r2SCAN predicts that the (100) face of tetragonal AgCoAl (space group I4mm) (d_slab = 8.7 Å) has an E_vac − E_F of 4.03 eV.
optB86b-vdW predicts that the (11-20) face of hexagonal NiCu (space group P-6m2) (d_slab = 8.6 Å) (remark: doubtful) has an E_vac − E_F of 4.74 eV.
RPBE predicts that an isolated sheet of monoclinic HfSnSe2Te2 (space group P2/m) (2-layer slab) has an E_vac − E_F of 5.38 eV.
r2SCAN gives the (001) face of monoclinic MoCrSi2 (space group P2_1) (d_slab = 9.4 Å) an E_vac − E_F of 3.97 eV.
HSE06 gives the (110) face of orthorhombic BiNbTe4 (space group Imma) (d_slab = 8.5 Å) an E_vac − E_F of 4.94 eV.
PBEsol predicts that the (010) face of orthorhombic CGeSi4 (space group Imm2) (d_slab = 5.4 Å) has an E_vac − E_F of 5.11 eV.
PBE gives the (001) surface of rock-salt TiN (space group Fm-3m) (4.2 Å film) an E_vac − E_F of 2.64 eV. When TiN (Fm-3m) is measured, the work function is 3.9 eV (device electrode).
PBE gives the (11-20) face of hexagonal MoP (space group P-6m2) (d_slab = 8.1 Å) an E_vac − E_F of 4.57 eV.
PBE gives the (11-20) face of hexagonal SrAu2 (space group P6/mmm) (d_slab = 9.6 Å) an E_vac − E_F of 3.52 eV.
r2SCAN gives I substituting for Se (next to 2 Ta and 1 Zr) in a sheet of HfZrTaSe6 (1 in 18) (remark: doubtful) an E_vac − E_F of 4.87 eV.
PBE predicts that the (010) face of monoclinic ordered Sc0.75In0.25N (space group C2/m) (d_slab = 4.9 Å) has an E_vac − E_F of 3.93 eV.
PBE gives an I_Te center (next to 1 Bi and 2 Sb) in a sheet of ordered BiSbSe0.5Te2.5 (20% I doping) (remark: doubtful) an E_vac − E_F of 4.42 eV.